Computed values

1. Ag3 K3 Sb2 (R-3m): PBEsol+D3 (remark: doubtful) mean electron effective mass 0.27 m_e
2. Cd1 Na1 P1 (P6<sub>3</sub>/mmc): DFT (PBEsol) mean electron effective mass 0.04 m_e
3. Cd1 Mg2 O5 Zn2 (R-3m): DFT (PBEsol) mean electron effective mass 0.23 m_e
4. K1 Sb1 Te2 (R-3m): r2SCAN meta-GGA mean electron effective mass 0.16 m_e
5. Ag1 Cs1 F6 Si1 (P312): DFT (PBEsol) mean electron effective mass 0.67 m_e
6. KCdSbI5Br (P1): r2SCAN meta-GGA mean electron effective mass 0.93 m_e
7. Al4 As2 In1 P3 (Imm2): TASK (remark: doubtful) mean electron effective mass 0.33 m_e
8. Hf1 Pt2 Se6 (R-3): r2SCAN+D3(BJ)-ATM mean electron effective mass 0.74 m_e
9. S1 Se7 Sn3 Ti1 (P3m1): r2SCAN+D3(BJ) mean electron effective mass 0.73 m_e
10. Ge1 Mo1 O8 Sc2 (I-4): mTASK mean electron effective mass 2.39 m_e
11. Ca1 S3 (Aea2): WC mean electron effective mass 0.62 m_e
12. CaTa2O6 (P4/mmm): r2SCAN meta-GGA (remark: doubtful) mean electron effective mass 0.44 m_e